Cl substituting for Ru at the Σ9 (221)[1-10] symmetric tilt grain boundary in CsCl-type RuAl, on a Ru site at a distance of 2.9 Å from the grain boundary plane, 1 solute atom per 0.80 nm² of boundary / r2SCAN (remark: not checked against measurements) / segregation energy from a substitutional site in bulk RuAl (negative if bound) -0.82 eV